First-principles data

| crystal | symmetry | system | functional | work function [eV] |
|---|---|---|---|---|
| ZrCuGe2 | P4/nmm | (101) surface | DFT (r2SCAN) | 4.9 |
| (001)-oriented tetragonal AgHf$_2$ surface | #139 | - | DFT (PBEsol) | 4.3 |
| (201)-oriented monoclinic Cu$_2$Sc$_5$ surface | #15 | - | DFT (r2SCAN) | 3.4 |
| (10$\bar{1}$2)-oriented hexagonal chromium arsenide surface | #194 | - | DFT (r2SCAN) | 4.6 |
| Nb2GeC MAX phase | P63/mmc | (10-10) surface | DFT (r2SCAN) | 4.0 |
| (11$\bar{2}$0)-oriented NiAs-type PtSb surface | #194 | - | DFT (r2SCAN) | 4.7 |
| (001)-oriented tetragonal Ru$_2$CsAs$_2$ surface | #139 | - | DFT (r2SCAN) | 1.0 |
| Mg2Be17 | R-3m | (10-11) surface | r2SCAN+rVV10 | 4.3 |
| (01$\bar{1}$2)-oriented rhombohedral Al$_3$PtZr$_2$ surface | #166 | - | DFT (r2SCAN) | 3.9 |
| (101)-oriented monoclinic Sn$_2$Ni$_2$Sm surface | #11 | NM calculation | DFT (r2SCAN) | 3.5 |
| BaCaSb3 | Pnna | (310) surface | r2SCAN+rVV10 | 3.5 |
| (331)-oriented cubic GaTaFe$_2$ surface | #225 | - | DFT (r2SCAN) | 4.2 |